Within PET-OMat-S (machine-learned potential), Cu2GaBS4 in No. 82 is found to have a volume of 16.6 Å³ per atom.